Task: estimate the r2SCAN meta-GGA result for Sc5HfN6 (scandium hafnium nitride) (space group C2/m) (partner: MgO(001), face: (1 0 -1)).
Answer: work of adhesion to MgO(001) by r2SCAN 2.04 J/m²

Task: estimate the r2SCAN meta-GGA result for the Sr-Pt-Sn compound Sr3PtSn3 (space group C2/m).
Answer: work of adhesion to MgO(001) by r2SCAN 0.23 J/m², energy of the interface with MgO(001) by r2SCAN 1.30 J/m² and wetting ratio with MgO(001) by r2SCAN 0.27

Q: What does r2SCAN meta-GGA give for Mo2C (molybdenum carbide) (space group Pbcn) (partner: MgO(001))?
A: The work of adhesion to MgO(001) by r2SCAN is 1.00 J/m², the wetting ratio with MgO(001) by r2SCAN is 0.17 and the energy of the interface with MgO(001) by r2SCAN is 3.09 J/m².

Q: What does r2SCAN meta-GGA give for the Hf-Zn-Sn compound Hf5ZnSn3 (space group P63/mcm)?
A: The work of adhesion to MgO(001) by r2SCAN is 0.70 J/m².

Q: What does r2SCAN meta-GGA give for SrInGe (strontium indium germanide) (space group P4/nmm) (partner: MgO(001), face: (0 0 1))?
A: The work of adhesion to MgO(001) by r2SCAN is 0.21 J/m², the wetting ratio with MgO(001) by r2SCAN is 0.23 and the energy of the interface with MgO(001) by r2SCAN is 1.35 J/m².

Q: What does r2SCAN meta-GGA give for the La-Ga-Bi compound LaGaBi2 (space group P6/mmm)?
A: The work of adhesion to MgO(001) by r2SCAN is 0.23 J/m² and the wetting ratio with MgO(001) by r2SCAN is 0.15.

Task: estimate the r2SCAN meta-GGA result for Rh3Si4 (rhodium silicide) (space group Pnma).
Answer: work of adhesion to MgO(001) by r2SCAN 0.58 J/m² and wetting ratio with MgO(001) by r2SCAN 0.15

Q: What does r2SCAN meta-GGA give for FeSn2 (space group I4/mcm)?
A: The work of adhesion to MgO(001) by r2SCAN is 0.27 J/m², the energy of the interface with MgO(001) by r2SCAN is 1.72 J/m² and the wetting ratio with MgO(001) by r2SCAN is 0.15.

Task: estimate the r2SCAN meta-GGA result for WSi (tungsten silicide) (space group P4/nmm).
Answer: work of adhesion to MgO(001) by r2SCAN 1.56 J/m²

Task: estimate the r2SCAN meta-GGA result for hcp Y (space group P63/mmc) (partner: MgO(001), face: (0 0 1)).
Answer: work of adhesion to MgO(001) by r2SCAN 0.65 J/m²

Q: What does r2SCAN meta-GGA give for La3CuGe3 (lanthanum copper germanide) (space group Imm2) (partner: MgO(001), face: (0 0 1))?
A: The work of adhesion to MgO(001) by r2SCAN is 0.31 J/m².

Task: estimate the r2SCAN meta-GGA result for Mn5Si3-type Y5Si3 (partner: MgO(001), face: (1 0 0)).
Answer: work of adhesion to MgO(001) by r2SCAN 0.53 J/m² and wetting ratio with MgO(001) by r2SCAN 0.19